DFT results

| Compound | Space group | Case | Functional | Remark | Result | observed |
|---|---|---|---|---|---|---|
| SrRuCoAs2 | I-4m2 | - | PBEsol+DMFT | - | largest lasting moment of a d shell in the paramagnet 0.091 μB; largest instantaneous moment of a d shell 1.465 μB; mass enhancement of the quasiparticles 1.171 | - |
| tetragonal NbRuPt2 | P4/mmm, tetragonal | - | PET-MAD-S 1.6 (machine-learned potential) | - | lowest optical phonon at the zone centre (negative if imaginary) 99.09 cm⁻¹ | - |
| tetragonal Ti3Au2 | I4/mmm, tetragonal | - | HSE06 | - | calculated band gap 0.00 eV | - |
| monoclinic In3GaAlP5 | Cm, monoclinic | - | r2SCAN | without LO-TO splitting | highest zone-center phonon 425 cm⁻¹ | - |
| Mg2LuAg | F-43m | - | SevenNet-l3i5 (machine-learned potential) | - | lowest optical phonon at the zone centre (negative if imaginary) 74.55 cm⁻¹ | - |
| AcLuSe3 | Cmcm | - | HISS | - | calculated smallest direct gap 2.231 eV; hole mass (harmonic mean over directions) 0.419 m_e; shear modulus (Hill average) 34.43 GPa; Young's modulus (Hill average) 88.14 GPa; Poisson's ratio (Hill average) 0.280; longitudinal speed of sound in a polycrystal 3.852 km/s | - |
| triclinic BeCdGeS3O | P1, triclinic | - | r²SCAN+D3(BJ) | doubtful: it includes the strain energy of another functional's geometry | formation energy -1.07 eV per atom | - |
| trigonal CsLiGeF6 | P312, trigonal | +1.5% biaxial strain in the (0001) plane | HSE06 | - | calculated band gap 8.45 eV | - |
| BaSr3Al8 | P3m1 | - | PBEsol | - | lowest optical phonon at the zone centre (negative if imaginary) 86.02 cm⁻¹; resistivity from phonons at 300 K (in the basal plane) 29.04 μΩ cm; resistivity from phonons at 300 K (along c) 43.28 μΩ cm; electron-phonon coupling constant λ 0.466; electrons' mean free path at 300 K 5.841 nm | - |
| orthorhombic Ga4AlSb5 | Imm2, orthorhombic | +2.25% shear strain between [001] and [010] | PBEsol | without LO-TO splitting | highest zone-center phonon 314 cm⁻¹ | - |
| Mn3Mo | Immm | -0.8% biaxial strain in the (001) plane | TM | - | density of states within about 0.2 eV of the Fermi level 1.072 states/eV per atom; mean Fermi velocity 2.797 10⁵ m/s; spin polarisation near the Fermi level 43.38 %; largest spin moment on one atom 1.758 μB | - |
| tetragonal Nb3Te2 | I4/mmm, tetragonal | +2% biaxial strain in the (001) plane, other dimensions held | HSE06+D3(BJ) | - | lowest optical phonon at the zone centre (negative if imaginary) 48.25 cm⁻¹ | - |
| rhombohedral Ru | R-3m, rhombohedral | - | TPSS | - | density of states within about 0.2 eV of the Fermi level 0.890 states/eV per atom; mean Fermi velocity 5.336 10⁵ m/s | - |
| Na2CuSbS4 | I-42m | - | r²SCAN+SOC | - | volume 24.3 Å³ per atom | - |
| monoclinic KAuCdS2 | P2/c, monoclinic | - | r2SCAN | - | volume 26.2 Å³ per atom | - |
| tetragonal AgCu2Al4 | I4/mmm, tetragonal | - | rSCAN | - | calculated band gap 0.00 eV | - |
| orthorhombic HgSe | Cmc2_1, orthorhombic | - | r2SCAN | - | lattice constant a 4.375 Å; lattice constant b 7.566 Å; lattice constant c 7.150 Å; density 7.845 g/cm³; mean distance to the nearest neighbour 2.675 Å; mean distance from Hg to its 4 nearest neighbours 2.679 Å | HgSe (cubic, F-43m): density 8.26 g/cm³ |
| trigonal Zr3AlCN | P-3m1, trigonal | - | PBEsol | - | bulk modulus 161 GPa | - |
| cubic VRuIrGa | F-43m, cubic | - | LDA | without LO-TO splitting | highest zone-center phonon 228 cm⁻¹ | - |
| BaMgAl | I4/mmm | +1% uniaxial strain along [110] | HSE06 | - | volume 32.3 Å³ per atom | - |
| NbNi2 | Fd-3m | - | OFR2 | - | formation energy -0.20 eV per atom | - |
| trigonal Ti2GeSSe5 | P3m1, trigonal | - | LDA | - | volume 19.9 Å³ per atom | - |
| NiCu4 | I4/m | -2.4% biaxial strain in the (001) plane | PET-OMAD-S (machine-learned potential) | - | energy relative to the unstrained cell 7.202 meV/atom; mean in-plane stress, positive in tension -4.818 GPa | - |
| monoclinic Mg4Pt3AuGa2 | C2, monoclinic | - | HSE12s | - | density of states within about 0.2 eV of the Fermi level 0.278 states/eV per atom | - |